Formula; Symmetry; Method; Result
LiTl3Cl6; P21/c; r2SCAN+rVV10 shifted to the HSE06 gap; "theoretical absorption edge offset above Eg 0.37 eV; direct absorption onset at α = 10 μm⁻¹ 3.77 eV; α_dir(589 nm) 0.00 per μm; photovoltaic efficiency limit of a 0.5 μm film from direct optical transitions 6.2 %"
K2USn2S6; C2/m; r2SCAN+rVV10 shifted to the HSE06 gap; "theoretical absorption edge offset above Eg 0.49 eV; direct absorption onset at α = 10 μm⁻¹ 2.05 eV; photovoltaic efficiency limit of a 0.5 μm film from direct optical transitions 18.8 %"
triclinic Co15O28; P-1; r2SCAN+U shifted to the HSE06 gap; "theoretical absorption edge offset above Eg 0.02 eV; direct absorption onset at α = 10 μm⁻¹ 2.49 eV; α_dir(589 nm) 2.1 per μm; photovoltaic efficiency limit of a 0.5 μm film from direct optical transitions 20.9 %"
monoclinic Na2SrPuSe4; P2/m; r2SCAN+rVV10 shifted to the HSE06 gap; "theoretical absorption edge offset above Eg 0.25 eV; direct absorption onset at α = 10 μm⁻¹ 1.76 eV; α_dir(589 nm) 15 per μm; photovoltaic efficiency limit of a 0.5 μm film from direct optical transitions 25.4 %"